Simulation summary

Task: estimate the r2SCAN result for MoRu (P2₁/m, #11) (remark: doubtful).
Answer: Fermi velocity averaged over the Fermi surface 4.477 10⁵ m/s

Task: estimate the LDA result for VWNbRu (F4̄3m, #216) (remark: doubtful).
Answer: Fermi velocity averaged over the Fermi surface 2.919 10⁵ m/s

Task: estimate the r2SCAN result for LuLaO₂ (R3̄m, #166) (remark: doubtful).
Answer: Fermi velocity averaged over the Fermi surface 4.704 10⁵ m/s

Q: What does SOGGA give for TiZrZn2 (Fm-3m) (remark: doubtful)?
A: The Fermi velocity averaged over the Fermi surface is 2.849 10⁵ m/s.

Q: What does r2SCAN+SOC give for TiZn3 (P4/mmm) (remark: doubtful)?
A: The Fermi velocity averaged over the Fermi surface is 5.276 10⁵ m/s.

Task: estimate the PBEsol+D3(BJ) result for CdAg (I41/amd) (remark: doubtful).
Answer: Fermi velocity averaged over the Fermi surface 12.98 10⁵ m/s

Task: estimate the PBEsol result for In₂SbS (P4/mmm, #123) (remark: doubtful).
Answer: Fermi velocity averaged over the Fermi surface 9.446 10⁵ m/s

Task: estimate the MS1 result for Lu₂PdAg (P4/mmm, #123) (remark: doubtful).
Answer: Fermi velocity averaged over the Fermi surface 5.966 10⁵ m/s

Task: estimate the HSE06 result for Zr₂TiAu (P4/mmm, #123) (biaxially strained by +0.8% in the (100) plane) (remark: doubtful).
Answer: Fermi velocity averaged over the Fermi surface 2.978 10⁵ m/s

Q: What does HSE06 give for Sc₂RhZn (P4/mmm, #123) (remark: doubtful)?
A: The Fermi velocity averaged over the Fermi surface is 5.056 10⁵ m/s.

Q: What does LDA (VWN) give for α-ditantalum carbide (P3̄m1, #164) (shear strain of +2.4% between the [112̄0] and [11̄00] directions) (remark: doubtful)?
A: The Fermi velocity averaged over the Fermi surface is 3.897 10⁵ m/s.

Task: estimate the HSEsol+SOC result for CoTe2 (P-3m1) (remark: doubtful).
Answer: Fermi velocity averaged over the Fermi surface 7.904 10⁵ m/s

Q: What does LAK give for TaW₂Ru (F4̄3m, #216) (remark: doubtful)?
A: The Fermi velocity averaged over the Fermi surface is 4.219 10⁵ m/s.

Task: estimate the HSE06 result for MgYAuGa (F4̄3m, #216) (+2% strain along the [110] axis, no transverse cell relaxation).
Answer: Fermi velocity averaged over the Fermi surface 8.807 10⁵ m/s, E_strain 2.952 meV per atom and uniaxial normal stress (compression negative) 2.277 GPa

Task: estimate the BLYP result for NbW₂Mo (F4̄3m, #216).
Answer: Fermi velocity averaged over the Fermi surface 6.962 10⁵ m/s

Q: What does LAK give for Nb₃In (Cmmm, #65) (remark: doubtful)?
A: The Fermi velocity averaged over the Fermi surface is 4.305 10⁵ m/s.

Task: estimate the WC result for Sc2NiPd (P4/mmm).
Answer: Fermi velocity averaged over the Fermi surface 5.617 10⁵ m/s

Task: estimate the HISS result for BaSrLi (I4mm, #107) (remark: doubtful).
Answer: Fermi velocity averaged over the Fermi surface 3.608 10⁵ m/s

Task: estimate the SCAN result for BaCuSi₂ (R3̄m, #166) (remark: doubtful).
Answer: Fermi velocity averaged over the Fermi surface 6.380 10⁵ m/s

Task: estimate the optB86b-vdW result for NiAs-type scandium monotelluride (P6₃/mmc, #194) (uniaxial strain ε = +3% along [112̄0]) (remark: doubtful).
Answer: Fermi velocity averaged over the Fermi surface 2.633 10⁵ m/s

Task: estimate the PBEsol result for RuCuGa₂ (P4/mmm, #123) (same cell size and shape as RuIrGa₂) (remark: doubtful).
Answer: Fermi velocity averaged over the Fermi surface 5.442 10⁵ m/s

Task: estimate the r2SCAN result for ZrS (P4/nmm) (-1.6% biaxial strain in the (110) plane) (remark: doubtful).
Answer: Fermi velocity averaged over the Fermi surface 4.933 10⁵ m/s

Task: estimate the r2SCAN result for L12 Cu₃Pt (remark: doubtful).
Answer: Fermi velocity averaged over the Fermi surface 5.547 10⁵ m/s

Q: What does BEEF-vdW give for Ca₃Ag (P6̄m2, #187) (remark: doubtful)?
A: The Fermi velocity averaged over the Fermi surface is 3.481 10⁵ m/s.